First-principles data

α-zinc diphosphide [No. 96], self-trapped electron polaron
functional: r²SCAN
remark: no self-trapped carrier was found
self-trapping energy E$_{ST}$: 0.00 eV

FeC6H2O4N2·2H2O [P-1], (110) surface, ending in 2 H over O and FeC6H2O4N2, from the bulk band edges
functional: HSE
ionisation energy: 4.47 eV

ScNb2O6 [P21/c], (001) surface, ending in O over Nb
functional: r²SCAN
O surface-atom displacement along the outward normal, referenced to the slab center: 0.10 angstrom

ordered Hf$_{0.75}$Zr$_{0.25}$O$_2$ [No. 2], Dy substituting for Zr
functional: r2SCAN with HSE06 band edges
FWHM at 300 K of the luminescence from electron capture by a centre of charge 0: 0.62 eV

Cs2WO4 [Pnma], (100) surface, ending in Cs over 3 O, W and CsO
functional: r²SCAN
computed E$_g$,surf: 4.91 eV

rocksaline MgMoN$_2$(10$\bar{1}$0), Mo (out of MoN$_2$) termination above 2 N (out of MoN$_2$) and 2 Mg
functional: r²SCAN
empty surface state depth below E$_C$: 1.05 eV
mean in-plane tensile surface stress: 3.5 N/m

ordered In$_{0.25}$Al$_{0.75}$As(100) [No. 215], Al (out of InAl) termination above 2 As, from the bulk band edges
functional: HSE
ionisation energy: 6.14 eV

cadmium telluride (CdTe), complex formed by In substituting for Cd and In substituting for Cd
functional: r²SCAN
binding energy for $\mathrm{In_{Cd}}^{+}$ + $\mathrm{In_{Cd}}^{+}$ -> ($\mathrm{In_{Cd}}$–$\mathrm{In_{Cd}}$)$^{2+}$ (positive = bound): -0.29 eV

indium oxide (In$_2$O$_3$) [No. 61], (011) face, half a layer of O termination above In (out of In$_2$O), InO (out of In$_2$O), half a layer of O and In
functional: r²SCAN
O surface-atom displacement along the outward normal, referenced to the slab center: 0.00 angstrom

LaTi$_x$Sc$_{1-x}$O$_3$ (x = 0.75) [No. 62], random solid solution
functional: r2SCAN+U
V/N: 12.8 Å^3/atom

wurtzite AlN [P63mc], C on N's site next to Ti on Al's site
functional: HSE
total spin moment for q = +1: 1 μB
total spin moment for q = 0: 0 μB
total spin moment for q = -1: 1 μB

Sm$_2$Ta$_2$O$_7$Cl$_2$(001) [No. 12], half a layer of O termination above Cl
functional: r²SCAN
remark: 4f levels left out
E − E$_{VBM}$ of occupied surface states: 0.36 eV
mean in-plane tensile surface stress: 0.3 N/m

hibonite (calcium hexaaluminate)
functional: r²SCAN
distance to the convex hull: 3 meV/atom
cohesive energy: 6.41 eV per atom
ρ$_{calc}$: 3.79 g cm⁻³
expt.: density = 3.731 g/cm³ (hexagonal)

barium aluminum sulfide (Ba$_2$Al$_2$S$_5$) [No. 15], (110) face, BaAl termination above 2 S
functional: r2SCAN+rVV10
E − E$_{VBM}$ of occupied surface states: 0.18 eV
empty surface state depth below E$_C$: 0.59 eV
mean in-plane tensile surface stress: 0.2 N/m

InVO4 [Cmcm], O vacancy, site 8f at 0 0.25 0.05
functional: r2SCAN with HSE06 band edges
remark: further charges may be stable
number of singly occupied orbitals in the +2 charge state: 0.00
number of singly occupied orbitals in the +1 charge state: 1
number of singly occupied orbitals in the 0 charge state: 0.00
number of singly occupied orbitals in the -1 charge state: 1

cubic BAs [F-43m], Si on B's site next to Si on B's site
functional: HSE
binding energy for $\mathrm{Si_{B}}^{+}$ + $\mathrm{Si_{B}}^{+}$ -> ($\mathrm{Si_{B}}$–$\mathrm{Si_{B}}$)$^{2+}$ (positive = bound): -0.47 eV
binding energy for $\mathrm{Si_{B}}^{+}$ + $\mathrm{Si_{B}}^{+}$ + e⁻ -> ($\mathrm{Si_{B}}$–$\mathrm{Si_{B}}$)$^{+}$ (positive = bound): -0.10 eV
binding energy for $\mathrm{Si_{B}}^{+}$ + $\mathrm{Si_{B}}^{+}$ + 2 e⁻ -> ($\mathrm{Si_{B}}$–$\mathrm{Si_{B}}$)$^{0}$ (positive = bound): 0.25 eV